First-principles data

| compound | case | theory | remark | result |
|---|---|---|---|---|
| a free-standing (111) film of 5 cation layers cut from non-polar orthorhombic (Pbcn) Hf0.5Zr0.5O2 | indexed on a 4.9 × 5.7 × 5.2 Å cell, Hf and Zr in alternate planes, with 2 H2O taken up on each face per 48 Å² cell | r2SCAN+rVV10 | not checked against measurements; sensitive to the arrangement of H; the k-mesh can miss a band edge | electron affinity χ referenced to the bulk CBM on the side with the higher vacuum level 2.63 eV; Eea relative to the bulk conduction-band edge (face with the lower vacuum energy) 2.46 eV |
| a free-standing (100) film of 6 cation layers cut from antipolar orthorhombic (Pbca) HfO2 | indexed on a 10.0 × 5.2 × 5.0 Å cell, with 2 HF taken up on each face per 26 Å² cell | one-shot HSE06 on r2SCAN+rVV10 orbitals and geometries | not checked against measurements; sensitive to the arrangement of H; the k-mesh can miss a band edge | average bulk-based EA of the two surfaces 2.69 eV |
| freestanding ZrO2 membrane with (101) faces and 8 cation layers, derived from the polar oIII polymorph (Pca2_1) | clean slab at +3% equibiaxial strain, polar axis along [001] | HSE06 on r2SCAN+rVV10 geometries | not checked against measurements; it may have no barrier to the lower form; only metastable; the k-mesh can miss a band edge | electron affinity χ of the positively poled surface, referenced to the bulk conduction band minimum 1.08 eV; electron affinity χ of the negatively poled surface, referenced to the bulk conduction band minimum 2.06 eV |
| (001)-cut slab of θ-Al2O3 (C2/m) with 6 cationic layers and vacuum on both sides | Miller indices referred to a 11.8 × 2.9 × 5.6 Å cell, under +2% biaxial strain, clean surfaces | HSE06 on r2SCAN+rVV10 geometries | not checked against measurements; the k-mesh can miss a band edge | average bulk-based EA of the two surfaces 4.21 eV |
| a free-standing (110) film of 4 cation layers cut from rutile (P42/mnm) TiO2 | 2×1 cell, with 5 H2O taken up on each face per 38 Å² cell | one-shot HSE06 on r2SCAN+rVV10 orbitals and geometries | not checked against measurements; some molecules are loosely bound and turn easily; sensitive to the arrangement of H; one-shot gaps come out too wide in this compound; the k-mesh can miss a band edge | average electron affinity (EA) of the top and bottom surfaces 3.50 eV; calculated band gap (counting any surface states) 3.98 eV |
| free-standing α-Ga2O3(01-12) thin film (corundum, R-3c, 6 cation layers) | pristine surface, indexed using lattice parameters 5.0, 5.0 and 13.4 Å | one-shot HSE06 on r2SCAN+rVV10 orbitals and geometries | not checked against measurements; the k-mesh can miss a band edge | average bulk-based EA of the two surfaces 3.45 eV |
| a free-standing (110) film of 10 cation layers cut from rock salt (Fm-3m) MgO | 2×2 cell, with 1 × (O replaced by 2 F) on each face per 50 Å² cell | r2SCAN+rVV10 | not checked against measurements; the k-mesh can miss a band edge | average bulk-based EA of the two surfaces 1.02 eV |
| free-standing GeO2 in the rutile structure (P42/mnm, (101) slab, thickness = 6 cation layers) | 2×1 supercell, 5 H2O adsorbed on each surface per 46 Å² cell | one-shot HSE06 on r2SCAN+rVV10 orbitals and geometries | not checked against measurements; some molecules are loosely bound and turn easily; sensitive to the arrangement of H; the k-mesh can miss a band edge | average bulk-based EA of the two surfaces 4.17 eV |